DFT results

Task: estimate the HSE06 on r2SCAN geometries result for an O atom (bonded to 2 In and 1 Ga; 3.42 Å from the defect) at interstitial H (charge -1; as a hydroxyl; nearest metals Ga at 2.4 Å, In at 2.8 Å, In at 3.0 Å, In at 3.2 Å and Ga at 3.2 Å) in non-crystalline In–Ga–Zn oxide with [In]:[Ga]:[Zn] = 3:2:1 (remark: such values missed their lab check; a learned potential made the glass; it may ionize in a larger cell; metals trap two of the electrons, and in HSE06 such forms are almost never as stable as charge +1; includes a lasting rearrangement of the glass).
Answer: C_Q (e²qQ/h) of ¹⁷O 3.61 MHz

Q: What does r2SCAN ΔSCF on HSE06 geometries give for a Zn atom (bonded to 4 O at 1.92 to 2.02 Å; 4.3 Å from the defect's centre; 5.1 Å into the amorphous InGaZn4O7 from the interface) at N on O's site with added H (charge +3; spin moment 1 μB; 5.8 Å into the amorphous InGaZn4O7 from the interface) in a stack of all-amorphous Al2O3-on-InGaZn4O7 stack (remark: atoms' shifts narrowly missed their lab check; one small model of the interface; the mean of any spin-split line; includes a wider rearrangement of the stack; atoms move off their sites)?
A: The Zn 2p chemical shift relative to the same atom in the absence of the defect is 0.84 eV.

Q: What does LAK on r2SCAN geometries give for the nearest metal to an H on metal at an O vacancy holding one H (charge +1) in amorphous In-Ga-Zn oxide (In:Ga:Zn = 1:1:4) (remark: such values missed their lab check; a learned potential made the glass; some sites include a lasting rearrangement of the glass)?
A: The absolute ⁶⁷Zn C_Q (mean of 9 sites where that metal is Zn) is 20.2 MHz, the min abs(C_Q) of ⁶⁷Zn over 9 sites where the atom is Zn is 5.9 MHz, the max abs(C_Q) of ⁶⁷Zn over 9 sites where the atom is Zn is 35.9 MHz, the ⁶⁷Zn C_Q magnitude std. dev. (1σ, 9 Zn sites) is 9.0 MHz, the absolute ⁷¹Ga C_Q (mean of 8 sites where that metal is Ga) is 15.7 MHz and the lowest absolute value of e²qQ/h (C_Q) for ⁷¹Ga among 8 such sites occupied by gallium is 5.6 MHz.

Q: What does PBE0-D3(BJ) on r2SCAN+rVV10 geometries give for one N2 molecule in SnO2 in non-crystalline form (guest in the most stable position of one cell, its centre 1.36 Å from the nearest atom of the empty glass, nearest guest–host pair N–O at 2.38 Å) (remark: not checked against measurements; a learned potential made the glass; bonds of the glass change; for the intact gas, which may also react with the glass)?
A: The solution energy (relative to the free gas, negative if bound) is 1.42 eV.

Q: What does HSE06 on r2SCAN geometries give for a Zn atom (bonded to 4 O; 2.62 Å from the defect) at interstitial H (charge +1; as a hydroxyl; nearest metals Ga at 2.4 Å, Zn at 2.5 Å, Zn at 2.6 Å, Ga at 2.8 Å and Ga at 3.1 Å) in amorphous oxide of Ga and Zn in the atomic ratio 2:1 (remark: such values missed their lab check; a learned potential made the glass)?
A: The ⁶⁷Zn quadrupole coupling C_Q (eQV_zz/h) is 21.5 MHz.

Q: What does PBE0-D3(BJ)//ωB97X-D3(BJ) give for the gas-phase dissociative ionization e⁻ + WF5(NiPr2) → WF5⁺ + NiPr2 + 2 e⁻ (remark: not checked against measurements)?
A: The minimum energy thermochemically required for the reaction at 0 K is 11.97 eV.

Q: What does HSE06 give for Bi-site Ti (TiBi) in rhombohedral bismuth(III) telluride [R-3m] (chemical potentials referenced to the elemental phases) (remark: a hybrid suits this metal reservoir poorly; not checked against measurements)?
A: The formation energy (EF = Eg/2) is -1.44 eV, the lowest-formation-energy charge state at midgap is 0.00 e, the ΔEf(q = +1) with the Fermi energy at the VBM is -1.64 eV and the ΔEf(q = 0) with the Fermi energy at the VBM is -1.44 eV.

Task: estimate the r2SCAN with a full core hole result for an O atom (neighbours Ga at 1.87 Å (which has 5 O), Zn at 1.91 Å (4 O), Zn at 1.96 Å (4 O)) in amorphous oxide of Ga and Zn in the atomic ratio 1:5 (sample 1, generated by quenching, no defect introduced, smeared by 1 eV, energy axis anchored to the peak position measured for ZnO) (remark: such values missed their lab check; a learned potential made the glass).
Answer: photon energy at which the O K-edge absorption cross section first reaches 0.25 Mb 532.21 eV, centre of gravity of the oxygen K-edge X-ray absorption spectrum over 528–548 eV 538.60 eV and energy position E_max of the only O K-edge XAS maximum 534.7 eV

Task: estimate the RPBE result for N diffusion along the Σ11 (332)[1-10] symmetric tilt grain boundary in bcc Ta (remark: the same calculation in r2SCAN missed its lab check).
Answer: total activation energy for diffusion along [1-10] 2.07 eV, total activation energy for diffusion along [11-3] 1.92 eV, activation energy difference relative to bulk diffusion, along the easiest direction 0.53 eV and effective boundary activation energy with segregation, Qgb + E_seg, minus the bulk activation energy (lowest-Q direction) 0.01 eV

Q: What does optB88-vdW on rev-vdW-DF2 geometries give for an ordered monolayer of the thiol C6H6S (R-SH → RS* + H*, R = phenyl, H* on a surface anion) on clean rutile GeO2(110) (grafting density 3.74 molecules/nm², 2 per simulation cell) (remark: this kind of calculation missed its lab check; sensitive to the slab's thickness; such changes were mostly too negative)?
A: The ΔΦ (vacuum level shift, no band bending) is -1.91 eV.

Task: estimate the r2SCAN result for a Zn atom (bonded to 4 O; 3.43 Å from the defect) at an O vacancy (charge 0; the missing O was bonded to 2 In and 2 Zn; nearest metals Zn at 1.6 Å, In at 1.9 Å, In at 2.4 Å, Zn at 2.6 Å and Ga at 3.3 Å) in non-crystalline In–Ga–Zn oxide with [In]:[Ga]:[Zn] = 1:1:2 (remark: such values missed their lab check; a learned potential made the glass).
Answer: ⁶⁷Zn quadrupole coupling C_Q (eQV_zz/h) -23.9 MHz and quadrupole asymmetry parameter η 0.35

Task: estimate the HSE06 on r2SCAN geometries result for an O atom (bonded to 1 In, 1 Ga and 1 Zn; 3.86 Å from the defect) at an O vacancy holding one H (charge +1; as H on metal; the missing O was bonded to 1 In and 2 Ga; nearest metals Ga at 2.0 Å, In at 2.1 Å, Ga at 2.2 Å, Ga at 3.1 Å and In at 3.6 Å) in non-crystalline In–Ga–Zn oxide with [In]:[Ga]:[Zn] = 1:4:1 (remark: such values missed their lab check; a learned potential made the glass).
Answer: C_Q (e²qQ/h) of ¹⁷O 5.21 MHz

Q: What does r2SCAN give for O-site N complexed with O-site N (NO–NO) in HfO2 (hafnium dioxide) [Pca2_1] (charge +3, at a 3-fold site of O and a 4-fold site of O, C1 symmetry, local vibrational mode: the only one, mainly a stretch of N-N)?
A: The kinetic energy distribution (KED) fraction for one of the two N atoms in the defect is 0.52 and the fractional contribution to the mode's kinetic energy from the defect's other nitrogen atom is 0.48.

Q: What does r2SCAN with semicore states give for an O atom (bonded to 3 Ga at 1.84 to 1.90 Å) in amorphous In-Ga-Zn oxide (In:Ga:Zn = 1:2:1) (defect-free, quenched sample 7) (remark: such values missed their lab check; a learned potential made the glass)?
A: The C_Q (e²qQ/h) of ¹⁷O is 5.27 MHz.

Task: estimate the transition-state theory with Eckart tunneling on PW6B95-D3(BJ)//ωB97X-D3(BJ) result for the homogeneous gas-phase protolytic reaction between Ta(NH2)2I3 and NH3 producing Ta(NH2)3I2 and HI (remark: the same calculation in ωB97M-V missed its lab check on rates).
Answer: common logarithm of the high-pressure limiting rate coefficient in cm³ molecule⁻¹ s⁻¹ at 100 °C -18.4, common logarithm of the high-pressure limiting rate coefficient in cm³ molecule⁻¹ s⁻¹ at 200 °C -17.4, common logarithm of the high-pressure limiting rate coefficient in cm³ molecule⁻¹ s⁻¹ at 300 °C -16.7 and common logarithm of the high-pressure limiting rate coefficient in cm³ molecule⁻¹ s⁻¹ at 400 °C -16.1

Q: What does optB88-vdW//rev-vdW-DF2 give for Co(0001): cyclo[C(CH3)(NCH3)N(CH3)SiH]* → cyclo[C(CH3)(NCH3)N(CH3)Si]* + H* (remark: the same calculation in rev-vdW-DF2 missed its lab check; no saddle was found on the path)?
A: The energy barrier of the proposed pathway from the adsorbed reactant is 0.00 eV.

Task: estimate the r2SCAN+rVV10//rev-vdW-DF2 result for *N2H4 → *NH2NH + *H on PF3*-precovered Ru(0001), 2.9 PF3* nm⁻² (surface cell area 1.02 nm²) (remark: the same calculation in rev-vdW-DF2 missed its lab check on clean surfaces' barriers).
Answer: Ea from the adsorbed reactant 1.06 eV, reverse activation barrier from the separately adsorbed products 1.69 eV and difference in gas-referenced transition-state energy between the covered and clean surfaces (covered − clean) -0.14 eV

Task: estimate the optB86b-vdW result for an R-type BN bilayer whose stacking order changes from Ab Bc to Ab Ca as one layer slides over the other (at 2 GPa vertical pressure, sites listed from the bottom up, capitals for anions) (remark: not checked against measurements).
Answer: max. interlayer shear stress 435 MPa

Task: estimate the r2SCAN result for a vacancy of O next to interstitial H in HfSiO4 [I41/amd] (charge -1) (remark: the vacancy's electrons may be shared out unevenly).
Answer: average partial charge from Bader analysis of 2 oxygen atoms 2.8 Å away from the defect center -1.47 e, q_Bader(O) for one atom 3.0 Å from the defect center -1.49 e, q_Bader(O) for one atom 3.1 Å from the defect center -1.49 e, q_Bader(Si) for one atom 3.1 Å from the defect center 3.19 e, q_Bader(O) for one atom 3.2 Å from the defect center -1.49 e and average partial charge from Bader analysis of 2 oxygen atoms 3.3 Å away from the defect center -1.48 e

Q: What does r2SCAN give for vacancy-assisted In migration in Ni2Al3 [P-3m1] (solute In substituted for Ni plus an Ni vacancy as the starting pair, whose minimum-energy configuration has In on the Al site, rich conditions bounded by the pure elements or by vacancies forming spontaneously, ignoring competing phases) (remark: this method missed its lab check; an upper bound; diffusion in real samples may be far faster)?
A: The activation energy of diffusion with equilibrium vacancies, Ni-rich is 3.85 eV and the activation energy of diffusion with equilibrium vacancies, Al-rich is 2.25 eV.

Task: estimate the HSE06 result for Si-site Zn (ZnSi) in β-carborundum (N↑ − N↓ equivalent to 1 μB at q = -1 and 0 μB at q = -2) (remark: such values missed their lab check).
Answer: FWHM at 0 K of the luminescence from electron capture by a centre of charge -1 0.39 eV and free-to-bound emission linewidth at 0 K (hole capture in charge state -2) 0.34 eV

Task: estimate the LDA result for antipolar orthorhombic (Pbca) Hf0.25Zr0.75O2 doped with 6.25 cat.% Gd, charge-compensated by oxygen vacancies on 1.56% of the O sites (no applied stress, one SQS realization with cell contents Zr23Hf7Gd2O63) (remark: not checked against measurements).
Answer: smallest of the three pseudocubic lattice parameters 4.997 angstrom, intermediate-length cell edge in the pseudocubic setting 5.055 angstrom and max(apc, bpc, cpc) 5.218 angstrom

Task: estimate the HSE06 result for Ga-site Mg complexed with Ga-site Cd (MgGa–CdGa) in wurtzite gallium(III) nitride (charge 0, spin 1, about Cs symmetry, nucleus: Ga with 4 N at 1.92 to 1.95 Å, 3.82 Å from the atom with the most spin, mean of 2 alike) (remark: the isotropic part lacks core polarization).
Answer: ⁶⁹Ga principal hyperfine coupling constant (smallest in magnitude) -15.5 MHz, ⁶⁹Ga principal hyperfine coupling constant (second largest in magnitude) -18.6 MHz and largest-magnitude principal value of the ⁶⁹Ga hyperfine tensor -19.5 MHz

Task: estimate the harmonic transition-state theory on r2SCAN+rVV10//rev-vdW-DF2 result for the reaction SiH2I2* → SiHI2* + H* on Si-terminated CoSi2(111) precovered with 5.4 Co per nm² (1.12 nm² cell) (remark: the same calculation in rev-vdW-DF2 missed its lab check on clean surfaces' barriers; may include the slab's own magnetism; an adsorbed state may be short-lived; it may split as it lands; no saddle was found on the path).
Answer: log10(k1/s⁻¹), forward step, T = 200 °C 12.7, log10(k1/s⁻¹), forward step, T = 300 °C 13.0 and log10(k1/s⁻¹), forward step, T = 400 °C 13.1